DFT results

a-HfO2 (6.7 OH/nm²), reaction C2H5O* + H2 → EtOH + H* at a full inhibitor layer of ethanol (bound by EtOH + OH* → C2H5O* + H2O; 5.9 per nm²), 1.19 nm² supercell, gas pressure 10 Pa; transition-state theory on HSE06-D3(BJ)//r²SCAN+rVV10 (remark: r2SCAN+rVV10 missed its lab check on layers' densities and losses; one patch of a glass that a learned potential made; the reference surface relaxed to a lower form); kB T² d ln k/dT for the reaction from the adsorbed state at 250 °C 1.14 eV; log10 of the first-order rate constant for reaction of the adsorbed species, in s⁻¹, at 250 °C 0.7; log10 of the reverse rate constant in s⁻¹ at 250 °C 11.9; Ea for desorption of the gaseous product (Arrhenius, 250 °C) 0.53 eV; 250 °C desorption rate constant of the gaseous product, as log10(k/s⁻¹) 12.2; log10 of the reaction probability per surface collision at 250 °C -13.2
clean Ru(0001) surface, reaction RuO4 → RuO3* + O* at a full inhibitor layer of CF3COOH (bound by CF3COOH → C2O2F3* + ½ H2; 6.3 per nm²), less one molecule per cell,, 1.57 nm² supercell, gas pressure 10 Pa; transition-state theory on rev-vdW-DF2//r²SCAN+rVV10 (remark: not checked against measurements; from a constrained structure, not a true saddle; the inhibitors move aside, over an unknown barrier; the rate leaves out the wait in a deeper state, so may be far too fast; the top may be a constrained point on the way into the layer; with estimated vibrations); kB T² d ln k/dT for the reaction from the adsorbed state at 250 °C 1.10 eV; log10 of the first-order rate constant for reaction of the adsorbed species, in s⁻¹, at 250 °C 1.4; log10 of the reverse rate constant in s⁻¹ at 250 °C -35.0; log10 of the reaction probability per surface collision at 250 °C -13.3
amorphous Al2O3 with 7.2 OH per nm², reaction OH* + PhSH → SPh* + H2O (PhSH = benzenethiol), 1.11 nm² cell, gas at 10 Pa; transition-state theory on HSE06-D3(BJ)//r²SCAN+rVV10 (remark: r2SCAN+rVV10 missed its lab check on sticking probabilities; a lower path may exist; one patch of a glass that a learned potential made; the slab has a lower form); kB T² d ln k/dT for the reaction from the adsorbed state at 250 °C 0.82 eV; log10 of the first-order rate constant for reaction of the adsorbed species, in s⁻¹, at 250 °C 3.3; log10 of the reverse rate constant in s⁻¹ at 250 °C 11.2; log10 of the reaction probability per surface collision at 250 °C -3.8
a-SiO2 (4.1 OH/nm²), reaction O-H* + Si(nPr)Cl3 → O-Si(nPr)Cl2* + HCl (Si(nPr)Cl3 = trichloro(propyl)silane), 1.45 nm² supercell, gas pressure 10 Pa; transition-state theory on ωB97M-V//r²SCAN+rVV10 (remark: r2SCAN+rVV10 missed its lab check on sticking probabilities; one patch of a glass that a learned potential made; the slab has a lower form); kB T² d ln k/dT for the reaction from the adsorbed state at 250 °C 1.33 eV; log10 of the first-order rate constant for reaction of the adsorbed species, in s⁻¹, at 250 °C -1.4; log10 of the reverse rate constant in s⁻¹ at 250 °C -3.2; log10 of the reaction probability per surface collision at 250 °C -11.7
amorphous Si3N4 surface with 4.3 NH2 nm⁻² and 4.3 NH nm⁻², reaction N-H* + Hf(NEtMe)4 → N-Hf(NEtMe)3* + HNEtMe (Hf(NEtMe)4 = tetrakis(ethylmethylamido)hafnium), 2.33 nm² supercell, gas pressure 10 Pa; transition-state theory on optB88-vdW//r²SCAN+rVV10 (remark: r2SCAN+rVV10 missed its lab check on sticking probabilities; its edge-sharing tetrahedra may be unusually reactive; one patch of a glass that a learned potential made; the slab has a lower form); kB T² d ln k/dT for the reaction from the adsorbed state at 250 °C 0.33 eV; log10 of the first-order rate constant for reaction of the adsorbed species, in s⁻¹, at 250 °C 9.4; log10 of the reverse rate constant in s⁻¹ at 250 °C 9.3; log10 of the reaction probability per surface collision at 250 °C -0.3
bare W(110), reaction Mo(NMe2)4 → Mo(NMe2)3* + NMe2* (Mo(NMe2)4 = tetrakis(dimethylamido)molybdenum) at a full inhibitor layer of (dimethylamino)trimethylsilane (bound by SiMe3(NMe2) → SiC5H14N* + ½ H2; 2.0 per nm²), less one molecule per cell,, 1.48 nm² cell, gas at 10 Pa; transition-state theory on rev-vdW-DF2//r²SCAN+rVV10 (remark: not checked against measurements; with estimated vibrations); kB T² d ln k/dT for the reaction from the adsorbed state at 250 °C 0.69 eV; log10 of the first-order rate constant for reaction of the adsorbed species, in s⁻¹, at 250 °C 6.4; log10 of the reverse rate constant in s⁻¹ at 250 °C 8.3; log₁₀ of the forward reaction rate per surface site (s⁻¹) at 250 °C, back reaction ignored 4.1
a-WO3 surface (4.1 OH nm⁻²) representing the native oxide of tungsten, reaction O-H* + HfCl4 → O-HfCl3* + HCl at a full inhibitor layer of (dimethylamino)trimethylsilane (bound by SiMe3(NMe2) + H* → SiC3H9* + C2H7N; 2.7 per nm²), less one molecule per cell,, 1.46 nm² supercell, gas pressure 10 Pa; transition-state theory on HSE06-D3(BJ)//r²SCAN+rVV10 (remark: not checked against measurements; from a constrained structure, not a true saddle; one patch of a glass that a learned potential made; with estimated vibrations); kB T² d ln k/dT for the reaction from the adsorbed state at 250 °C 1.90 eV; log10 of the first-order rate constant for reaction of the adsorbed species, in s⁻¹, at 250 °C -5.3; log10 of the reaction probability per surface collision at 250 °C -11.2
bare TiN(100), reaction [C5H4N]* + Ru(EtCp)2 → EtCp* + [C5H4N]Ru(EtCp)* (Ru(EtCp)2 = bis(ethylcyclopentadienyl)ruthenium) at a full inhibitor layer of pyridine (bound by pyridine → C5H4N* + ½ H2; 4.5 per nm²), 1.78 nm² cell, gas at 10 Pa; transition-state theory on rev-vdW-DF2//r²SCAN+rVV10 (remark: not checked against measurements; from a constrained structure, not a true saddle; with estimated vibrations); kB T² d ln k/dT for the reaction from the adsorbed state at 250 °C 8.46 eV; log10 of the first-order rate constant for reaction of the adsorbed species, in s⁻¹, at 250 °C -68.0; log10 of the reaction probability per surface collision at 250 °C -81.6
bare Cu(111), reaction [C6H5S]* + HfCp(NMe2)3 → NMe2* + [C6H5S]Hf(C5H5)(NMe2)2 (HfCp(NMe2)3 = (cyclopentadienyl)tris(dimethylamido)hafnium) at a full inhibitor layer of benzenethiol (bound by PhSH → C6H5S* + ½ H2; 5.4 per nm²), 1.48 nm² cell, gas at 10 Pa; transition-state theory on r²SCAN+rVV10 (remark: not checked against measurements; a surface atom is drawn up, over an unknown barrier; an inhibitor lifts off the surface, over an unknown barrier; from a constrained structure, not a true saddle; with estimated vibrations); kB T² d ln k/dT for the reaction from the adsorbed state at 250 °C 2.13 eV; log10 of the forward prefactor in s⁻¹ at 250 °C, with the adsorbed state as the initial state 12.7; log10 of the first-order rate constant for reaction of the adsorbed species, in s⁻¹, at 250 °C -7.8; log10 of the reverse rate constant in s⁻¹ at 250 °C 8.7; log₁₀ of the forward reaction rate per surface site (s⁻¹) at 250 °C, back reaction ignored -17.6
native copper oxide modeled as Cu2O(100) with 5.6 bridging OH nm⁻², reaction Ru(EtCp)2 → C14H17Ru* + H* (by C-H scission; Ru(EtCp)2 = bis(ethylcyclopentadienyl)ruthenium) at a full inhibitor layer of aniline (bound by aniline + OH* → C6H6N* + H2O; 4.2 per nm²), 1.43 nm² supercell, gas pressure 10 Pa; transition-state theory on HSE06-D3(BJ)//r²SCAN+rVV10 (remark: not checked against measurements; a surface atom is drawn up, over an unknown barrier; from a constrained structure, not a true saddle; with estimated vibrations); kB T² d ln k/dT for the reaction from the adsorbed state at 250 °C 3.76 eV; log10 of the first-order rate constant for reaction of the adsorbed species, in s⁻¹, at 250 °C -22.2; log10 of the reaction probability per surface collision at 250 °C -34.4
clean Mo(110) surface, reaction C7H5O* + H2 → benzaldehyde + H* at a full inhibitor layer of benzaldehyde (bound by benzaldehyde → C7H5O* + ½ H2; 2.0 per nm²), 1.54 nm² supercell, gas pressure 10 Pa; transition-state theory on r²SCAN+rVV10 (remark: this method missed its lab check on layers' densities and losses; a barrierless path may exist; the saddle covers only part of the step; the saddle may be that of another motion; the top comes before the co-reactant splits); kB T² d ln k/dT for the reaction from the adsorbed state at 250 °C 0.30 eV; log10 of the forward prefactor in s⁻¹ at 250 °C, with the adsorbed state as the initial state 14.2; log10 of the first-order rate constant for reaction of the adsorbed species, in s⁻¹, at 250 °C 11.4; log10 of the reverse rate constant in s⁻¹ at 250 °C 4.9; log10 of the reaction probability per surface collision at 250 °C -25.5
monoclinic ZrO2(-111), hydroxylated (4.5 bridging OH per nm²), reaction O-H* + Ru(EtCp)2 → O-Ru(EtCp)* + EtCpH (Ru(EtCp)2 = bis(ethylcyclopentadienyl)ruthenium) at a full inhibitor layer of (dimethylamino)trimethylsilane (bound by SiMe3(NMe2) + H* → SiC3H9* + C2H7N; 3.0 per nm²), 1.33 nm² supercell, gas pressure 10 Pa; transition-state theory on optB88-vdW//r²SCAN+rVV10 (remark: not checked against measurements; from a constrained structure, not a true saddle; with estimated vibrations); kB T² d ln k/dT for the reaction from the adsorbed state at 250 °C 5.82 eV; log10 of the first-order rate constant for reaction of the adsorbed species, in s⁻¹, at 250 °C -43.6; log10 of the reaction probability per surface collision at 250 °C -55.6
bare TiC(100), reaction MoCl5 → MoCl4* + Cl*, 1.21 nm² cell, gas at 10 Pa; transition-state theory on optB88-vdW//r²SCAN+rVV10 (remark: r2SCAN+rVV10 missed its lab check on sticking probabilities); kB T² d ln k/dT for the reaction from the adsorbed state at 250 °C 0.98 eV; log10 of the first-order rate constant for reaction of the adsorbed species, in s⁻¹, at 250 °C 3.6; log10 of the reverse rate constant in s⁻¹ at 250 °C 0.6; log₁₀ of the forward reaction rate per surface site (s⁻¹) at 250 °C, back reaction ignored 3.5
AlN(0001), with NH2 on three in four of the top Al atoms and NH3 on the rest, carrying the product of N-H* + MoO2Cl2 → N-MoO2Cl* + HCl, reaction MoO2Cl* + H2 → MoHO2* + HCl, 1.00 nm² cell, gas at 10 Pa; transition-state theory on optB88-vdW//r²SCAN+rVV10 (remark: not checked against measurements; the polar slab has an unscreened field; the precursor's own reaction is doubtful; the reference surface relaxed to a lower form); kB T² d ln k/dT for the reaction from the adsorbed state at 250 °C 1.60 eV; log10 of the first-order rate constant for reaction of the adsorbed species, in s⁻¹, at 250 °C -6.1; log10 of the reaction probability per surface collision at 250 °C -18.5